First-principles data

- monoclinic HfO2(-111) chlorinated to 2.3 Cl/nm² at terminal sites and 6.9 Cl/nm² at bridging sites, reaction Cl* + MoF6 → F* + MoF5Cl, 1.31 nm² surface unit cell: optB88-vdW//r²SCAN+rVV10 (remark: not checked against measurements; includes the strain of a crowded layer) ΔE_rxn (separated reactants → adsorbed products) -0.48 eV, overall energy change of reaction from isolated reactants to isolated products -0.03 eV, product desorption energy 0.46 eV